{"formula": "VMoN2", "sg": "Pnnm, #58", "xc": "RPA@r2SCAN", "remark": "doubtful: it includes the strain energy of another functional's geometry", "formation energy [eV/atom]": -0.7}